DFT results

crystal  symmetry  method  remark  result
I41/amd TiO2 (112) grown on I4/mmm Sr3Ti2O7 (001)  -  r2SCAN+rVV10  -  work of interfacial separation 0.854 J/m^2; shortest film–substrate distance 2.42 angstrom; interfacial dipole energy 1.83 eV
P42/mnm TiO2 (100) contacted by P42/mnm RuO2 (100), lattice match 3  -  r2SCAN+rVV10 with HSE06 band edges  this method failed a lab check: a barrier's change between two metals on one substrate  φBn 1.61 eV; φBp 1.77 eV
P4/mmm FePt (100) grown on P21/c Pt5Se4 (001)  -  r2SCAN+rVV10  -  work of interfacial separation 2.38 J/m^2; shortest film–substrate distance 2.56 angstrom; work function difference (FePt minus Pt5Se4) -0.633 eV
I4/mmm In (101) grown on Fm-3m BaO (100)  -  r2SCAN+rVV10  -  shortest film–substrate distance 2.37 angstrom; interfacial dipole energy 2.60 eV
P4/mbm KAlF4 (001) grown on Pnna GeAsSe (001)  -  r2SCAN+rVV10  -  work of interfacial separation 0.157 J/m^2; shortest film–substrate distance 3.46 angstrom; interfacial dipole energy -0.264 eV
Fm-3m NaCl (100) grown on P41212 SiO2 (001)  -  r2SCAN+rVV10  -  shortest film–substrate distance 2.05 angstrom
F-43m NbFeSb (110) contacted by P6/mmm NdGa2 (10-11)  -  r2SCAN+rVV10 with HSE06 band edges  this method failed a lab check: a barrier's change between two metals on one substrate; 4f levels left out  φBn 0.704 eV; φBp 0.552 eV
Th2SnO2  No. 139  DFT (r2SCAN)  -  relative mass increase Δm/m0 for the first Al uptake step 4.4 %
Im-3m V(110) on F-43m ZnS(110)  -  r2SCAN+rVV10  this method failed a lab check: work of separation  work of interfacial separation 2.52 J/m^2
P4132 Ta3Al2C (100) grown on P2/c InNbO4 (010)  -  r2SCAN+rVV10  -  shortest film–substrate distance 1.84 angstrom; interfacial dipole energy 0.444 eV
I4/mmm In(101) on R3m GeTe(11-20)  -  r2SCAN+rVV10  -  shortest film–substrate distance 2.74 angstrom; interfacial dipole energy -0.634 eV
Pm-3m PaIr3 (100) grown on P4/nmm LaOBr (001)  -  r2SCAN+rVV10  -  shortest film–substrate distance 2.66 angstrom; interfacial dipole energy 0.341 eV
Fm-3m Au (111) grown on Fm-3m K2O (111)  -  r2SCAN+rVV10  -  shortest film–substrate distance 3.16 angstrom; interfacial dipole energy 3.14 eV
Pm-3m VRh3(110) on P63mc AlN(11-20)  -  r2SCAN+rVV10 with HSE06 band edges  this method failed a lab check: a barrier's change between two metals on one substrate  φBn 2.77 eV; φBp 2.87 eV
F-43m ZnSe (100) grown on Pnnm FeP2 (101)  -  r2SCAN+rVV10  -  work of interfacial separation 1.07 J/m^2; shortest film–substrate distance 2.28 angstrom; interfacial dipole energy -0.388 eV
Fm-3m LaBi (100) grown on Fm-3m MgO (100)  -  r2SCAN+rVV10  -  shortest film–substrate distance 3.11 angstrom; interfacial dipole energy 0.868 eV
Pm-3m HoRh (110) grown on Fm-3m CaS (100)  -  r2SCAN+rVV10  this method failed a lab check: work of separation  work of interfacial separation 0.909 J/m^2
P4/nmm SnO (001) grown on Fm-3m MgO (100)  -  r2SCAN+rVV10  -  work of interfacial separation 0.287 J/m^2; shortest film–substrate distance 3.51 angstrom; interfacial dipole energy -0.00482 eV
Pm-3m LaSn3 (100) grown on R-3 BaSnF6 (01-12)  -  r2SCAN+rVV10  this method failed a lab check: work of separation  work of interfacial separation 1.47 J/m^2
Mg3Zn2In5N5S5(100) slab  No. 26  DFT (r2SCAN)  -  γ_surf 0.5 J/m^2
Fm-3m NaCl (110)/Cmce P (010) heterostructure  -  r2SCAN+rVV10 with HSE06 band edges  -  valence-band offset (NaCl minus P) -3.00 eV; conduction-band offset (NaCl minus P) 3.29 eV
Fm-3m KCl (100)/P212121 As2O5 (100) heterostructure  -  r2SCAN+rVV10 with HSE06 band edges  -  valence-band offset (KCl minus As2O5) 1.46 eV; conduction-band offset (KCl minus As2O5) 4.26 eV
Fm-3m PbSe (100)/Pm-3m KMnF3 (100) heterostructure  -  r2SCAN+rVV10 with HSE06 band edges  -  valence-band offset (PbSe minus KMnF3) 1.34 eV; conduction-band offset (PbSe minus KMnF3) -3.43 eV
Th8O  No. 225  DFT (r2SCAN)  -  crystallographic density Dx 11.75 g/cc; cohesive energy 6.19 eV/atom; electronic density of states at the Fermi level N(EF) 0.817 per eV per atom